Simulation summary

Calculations on ordered Ta$_{0.25}$Nb$_{0.75}$Ga (Cm) with r²SCAN yield a mean distance from Nb to its 11 nearest neighbours of 2.902 Å and a mean distance from Ta to its 11 nearest neighbours of 2.902 Å.